According to r2SCAN+rVV10, Sr(OH)2·2H2O in Cm has an energy of formation of -1.43 eV per atom.